Computed values

With DD-RSH-CAM, we obtain for rhenium substituting for silicon (ReSi) in silicon carbodiimide nitride (No. 41) a nearest-neighbor Re-N distance (charge state +3) of 1.77 Å, a displacement of Re from the lattice site in charge state +3 of 0.03 Å, a nearest-neighbor Re-N distance (charge state +2) of 1.81 Å, a displacement of Re from the lattice site in charge state +2 of 0.09 Å, a nearest-neighbor Re-N distance (charge state +1) of 1.83 Å and a displacement of Re from the lattice site in charge state +1 of 0.17 Å.
With DFT-HSE06, we obtain for rhenium substituting for indium (ReIn) in ordered In$_{0.125}$Al$_{0.875}$N (No. 8) (alloy with ordered site occupancies) a nearest-neighbor Re-N distance (charge state +1) of 1.89 Å, a displacement of Re from the lattice site in charge state +1 of 0.25 Å, a nearest-neighbor Re-N distance (charge state 0) of 1.97 Å, a displacement of Re from the lattice site in charge state 0 of 0.42 Å, a nearest-neighbor Re-N distance (charge state -1) of 2.07 Å and a displacement of Re from the lattice site in charge state -1 of 0.16 Å.
Calculations on rhenium substituting for indium (ReIn) in wurtzite indium nitride with DFT-HSE06 yield a nearest-neighbor Re-N distance (charge state +4) of 1.81 Å and a displacement of Re from the lattice site in charge state +4 of 0.01 Å.